Simulation summary

shandite Rh3Sn2S2
functional: PBEsol
lattice parameter a: 5.627 Å
cell parameter along the c axis: 13.28 Å
measured: a = 5.627, c = 13.307 Å (trigonal)

Ge1 Si1 W1 (#107)
functional: r²SCAN
lattice parameter a: 3.268 Å
cell parameter along the c axis: 7.993 Å

Au3 Cu4 In1 Sn4 (#99), Pd substituting for Au (Pd_{Au}) (site 3 of 3), 1 in every 6 substituted
functional: PBE
lattice parameter a: 4.272 Å
cell parameter along the c axis: 12.70 Å
avg. dopant–NN distance (10 neighbors): 2.859 Å
volume change per atom: -1.069 %

ordered In0.5Ga1.5O3 (#146), Ge substituting for Ga (Ge_{Ga}) (site 1 of 3), 1 in every 12 substituted
functional: PBEsol
lattice parameter a: 5.159 Å
cell parameter along the c axis: 13.73 Å
avg. dopant–NN distance (6 neighbors): 1.967 Å
volume change per atom: 1.125 %